Simulation summary

With HSE06+SOC, we obtain for electrons in GeSb4S7 (space group P21/m) a Seebeck coefficient S at room temperature and doping concentration 1e+18 cm⁻³ of -448 uV/K, a Seebeck coefficient S at room temperature and doping concentration 1e+19 cm⁻³ of -257 uV/K, a Seebeck coefficient S at room temperature and doping concentration 1e+20 cm⁻³ of -94 uV/K and a Seebeck coefficient S at room temperature and doping concentration 1e+21 cm⁻³ of -27 uV/K.